Calculated properties

Task: estimate the r2SCAN+rVV10 result for the reaction InMe3 → InMe2* + Me* (dissociative adsorption) on uncovered Ru(0001) surface (1.01 nm² simulation cell).
Answer: change in zero-point energy from the separated reactants to the product -0.05 eV

Q: What does HSE06 give for the vacancy-N pair (V(Ga)–N(O)) in β-Ga2O3 (most stable geometry for each charge state) (remark: an unsure charge correction; not checked against measurements)?
A: The defect relaxation volume in charge state +4 at E_F = E_VBM is 4.8 Å3 and the relaxation volume at charge +4, Fermi level at the bottom of the conduction band is 34.5 Å3.

Task: estimate the r2SCAN ΔSCF on r2SCAN+rVV10 geometries result for a C atom (in C12H14Hf; bonded to H, 2 C and Hf; one of 8 alike) of the adsorbed product of the step O-H* + O-Hf(MeCp)2(OMe)* → (O)2Hf(MeCp)2* + MeOH (earlier: Hf(MeCp)2Me(OMe) binds at O-H and loses Me as CH4) on a-SiO2 (4.1 OH/nm²) (coverage = 0.69/nm2) (remark: not checked against measurements; one small patch, and a learned potential made the glass; the surface is metastable, as it has a lower form; the product may have lower forms).
Answer: core-level C 1s binding-energy shift (relative to C bonded to H, 2 C and Hf in gaseous Hf(MeCp)2Me(OMe), 1.42, 1.42 and 2.50 Å from its heavy neighbours) 0.41 eV, initial-state part of the C 1s shift (relative to C bonded to H, 2 C and Hf in gaseous Hf(MeCp)2Me(OMe), 1.42, 1.42 and 2.50 Å from its heavy neighbours) 0.94 eV and final-state (screening) part of the C 1s shift (relative to C bonded to H, 2 C and Hf in gaseous Hf(MeCp)2Me(OMe), 1.42, 1.42 and 2.50 Å from its heavy neighbours) -0.53 eV

Task: estimate the r2SCAN-D4//PBE0-D3(BJ) result for the gas-phase reaction Al(C2H5)2Br → AlH(C2H5)Br + C2H4 (remark: the same calculation in ωB97M-V missed its lab check).
Answer: molar enthalpy of reaction at 298 K 131.6 kJ mol⁻¹

Q: What does optB88-vdW//rev-vdW-DF2 give for the reaction SiFI3* → SiFI2* + I* on Si-terminated C54-TiSi2(111) (remark: not checked against measurements)?
A: The reaction energy with each species adsorbed separately is -1.11 eV.

Task: estimate the ωB97M-V//PBE0-D3(BJ) result for the gas-phase reaction PH2(NMe2) → PH3 + MeN=CH2 (remark: not checked against measurements).
Answer: reaction enthalpy change, ΔH_rxn (298 K) 79.8 kJ mol⁻¹, Gibbs free energy of reaction at 298 K and 1 bar 35 kJ mol⁻¹, Gibbs free energy of reaction at 500 K and 1 bar 5 kJ mol⁻¹ and Gibbs free energy of reaction at 700 K and 1 bar -24 kJ mol⁻¹

Q: What does r2SCAN give for amorphous MgSiO3 with one added Al atom (in charge state +1, E_F = (E_VBM + E_CBM)/2, averaged over the most favourable site per cell) (remark: not checked against measurements; a learned potential made the glass)?
A: The formation energy in the Al-rich limit (bulk Al reference) is -0.96 eV and the dissolution energy with respect to a free Al atom is -4.55 eV.

Q: What does HSE06 give for YPt2Sn (P63/mmc) (r2SCAN structure)?
A: The Sharvin conductance per unit area through the (0001) plane is 0.327 ×10¹⁵ S/m², the Sharvin conductance per unit area through the (10-10) plane is 0.579 ×10¹⁵ S/m², the Sharvin conductance per unit area through the (11-20) plane is 0.561 ×10¹⁵ S/m² and the Sharvin conductance per unit area through the (10-11) plane is 0.550 ×10¹⁵ S/m².